DFT results

1. InGa2PAs2(100) slab in I-4m2, 4.0-Å-thick slab: DFT (PBEsol) calculated smallest valence-to-conduction band gap at the same k-point 1.146 eV
2. SnSi2Ge2 in Cm: DFT (PBEsol) energy of mixing ΔE_mix (reference states: SnGe4 and SnSi4, both in space group C2/m) 12.02 meV per atom
3. ordered AlAs0.75P0.25 in Pm: PET-MAD-S 1.6 (machine-learned potential) average volume per atom 22.3 Å³/atom
4. ordered GeTe0.5S0.5 in P4/mmm: DFT (PBE) (remark: doubtful: the cell and its end members may not have kept one structure) energy of mixing ΔE_mix (reference states: GeS and GeTe, both in space group Fm-3m) 102.4 meV per atom
5. tetragonal lanthanum carbide, substitutional nitrogen impurity at the carbon site (NC), site fraction 1/16: DFT (r2SCAN) DOS within ~0.4 eV of E_F 0.325 states/eV per atom
6. NaNCO in R3m, neutral nitrogen vacancy (VN), 32 atoms per supercell: DFT (PBE) total spin magnetic moment of the cell 0.998 Bohr magnetons, maximum local spin moment 0.305 Bohr magnetons
7. PdSeS in P213: DFT (r2SCAN) formation energy -0.27 eV per atom
8. ordered Hg0.4Zn0.6Te0.5S0.1Se0.4 in Pm: DFT (PBE) calculated band gap E_g 0.00 eV
9. HfTi2CN2 in P3m1, neutral boron at an interstitial site (B_i), 24 atoms per supercell: DFT (PBEsol) displacement d_max of the most displaced host atom 0.444 Å
10. chalcopyrite copper aluminum selenide, substitutional tellurium impurity at the selenium site (TeSe), site fraction 1/16: GLLB-SC calculated widest band gap in the vicinity of the Fermi level 2.484 eV, calculated E_gap (HOMO-LUMO) 2.484 eV [measured: undoped CuAlSe2 (I-42d): band gap 2.67 eV (direct)]
11. PbSi3C4(11-20) slab in P3m1, 6.5-Å-thick slab: DFT (PBEsol) mean nearest-neighbour distance 1.819 Å, slab thickness between the outermost nuclei 6.669 Å, minimum interatomic distance 1.414 Å
12. GaIn2As2Sb in P3m1, substitutional zinc impurity at the gallium site (ZnGa), site fraction 1/4: DFT (PBEsol) substitutional energy 0.19 eV
13. B19 IrW(100) slab, 6.7-Å-thick slab: DFT (r2SCAN) work function Φ 5.13 eV
14. ordered ZnSe0.2Te0.8(11-20) slab in R3m, 8.5-Å-thick slab: DFT (PBEsol) E_surf 0.31 J/m²
15. NaLiSb2Se4 in Cm: DFT (PBEsol) average volume per atom 24.3 Å³/atom
16. ordered Cd0.6Hg0.4Se(100) slab in I-4m2, 8.7-Å-thick slab: DFT-LDA calculated smallest valence-to-conduction band gap at the same k-point 1.086 eV